First-principles data

formula	space group	case	method	remark	hole mass (harmonic mean over directions) [m_e]
HfZrS6	Pm	-	GLLB-SC	-	0.759
molybdenum ditelluride	P-6m2	freestanding sheet, 1 ML	LAK	-	0.627
bismuth sulfobromide	P21/m	freestanding sheet, 3-layer slab	r2SCAN+D3(BJ)	-	1.427
SrSn2Te3	Pmc21	-	r2SCAN+rVV10	doubtful	0.310
PbZnTe2	P3m1	-	r2SCAN meta-GGA	-	0.262
NbVO5	P21/m	-	vdW-DF	-	2.188
Al4SeS3Cl4	P3m1	-	r2SCAN+D3(BJ)	doubtful	1.358
BiSbSSe2	P2/m	-	MS1	doubtful: the gap is so narrow that the bands may be inverted	0.218